An H atom (of a hydroxyl; nearest O at 0.967 and 2.33 Å; its O has Ga at 1.91 Å (which has 5 O), In at 2.31 Å (3 O)) at interstitial H (charge -1; as a hydroxyl; nearest metals Ga at 2.4 Å, In at 2.6 Å, Ga at 2.7 Å, Ga at 2.9 Å and Zn at 3.1 Å) in a-InGaZnO4 cooled at a rate of 3 × 10¹² K/s was studied in LAK on r2SCAN geometries (remark: such values missed their lab check, which had only other elements; a learned potential made the glass; metals trap two of the electrons, and in HSE06 such forms are almost never as stable as charge +1), where its C_Q (e²qQ/h) of ²H equals 0.298 MHz and its asymmetry parameter of the nuclear quadrupole interaction equals 0.07.